Simulation summary

1. β-Ta2N(10-10)/orthorhombic Si2N2O(110) Schottky contact: r2SCAN+rVV10 with HSE06 band edges (remark: this method failed a lab check: a barrier's change between two metals on one substrate) electron barrier height 3.49 eV, hole barrier height 3.16 eV
2. face-centered cubic Al(111)/antifluorite K2S(111) Schottky contact: r2SCAN+rVV10 with HSE06 band edges (remark: this method failed a lab check: a barrier's change between two metals on one substrate) electron barrier height 2.60 eV, hole barrier height 0.759 eV